Computed values

ordered TiTa0.5Nb0.5N2 in No. 160; DFT (r2SCAN); length of lattice vector a 3.043 Å; cell parameter along the c axis 30.34 Å; ρ 8.715 g/cc; mean distance to the closest neighbouring atom 2.143 Å; shortest center-to-vertex distance in the Ta coordination polyhedron 2.173 Å; maximum distance from Ta to its first-shell neighbors 2.186 Å
InAl3P2Sb2 in Pm; MACE-MPA-0 (machine-learned potential); Hill-averaged shear modulus GH 28.20 GPa; VRH-averaged elastic modulus E 73.94 GPa
Na1 P1 Sn1 in No. 186, biaxially strained by +3% in the (10-10) plane; DFT (r2SCAN); electron effective mass 0.29 m_e
ordered W0.5Mo0.5O2 in No. 65; RPBE; electronic DOS g(EF) 0.304 states/eV per atom
galena (PbS); GLLB-SC; electron effective mass 0.20 m_e [measured: electron mass 0.16 m_e (halite, density-of-states)]
Nb2 O10 Ta1 V1 in No. 6, at 3 GPa; PET-OMAD-S (machine-learned potential); cell volume per atom 12.5 Å³/atom
Fe2 Mn1 Ni1 in No. 123; MACE-MPA-0 (machine-learned potential); elastic stiffness constant C44 130.6 GPa; Poisson's ratio (Voigt–Reuss–Hill average) 0.252; vL (polycrystal) 5.803 km/s; vt (polycrystal) 3.340 km/s; Debye characteristic temperature from elastic data 494.2 K
C1 Mo1 N1 Nb1 in No. 5; rSCAN; electronic DOS in a window of about ±0.2 eV centered on the Fermi energy 0.153 states/eV per atom
P2 Pb2 S7 in No. 5, +1% uniaxial deformation along [001], cell otherwise fixed; mBJ (remark: doubtful); electron effective mass 0.76 m_e
magnetite (Fe3O4) in Fd-3m, at 4 GPa; DFT (r2SCAN); net magnetic moment μ 0.57 μ_B/atom [measured: Fe3O4 (Fd-3m) at ambient pressure: saturation moment per atom 0.6 μB (0 K)]
fluorite-type Al2Cu; WC; electronic DOS in a window of about ±0.2 eV centered on the Fermi energy 0.281 states/eV per atom; mean Fermi speed 11.32 10⁵ m/s
Co1 Na1 O2 in No. 59; DFT (r2SCAN) (remark: doubtful); net magnetic moment μ 0.19 μ_B/atom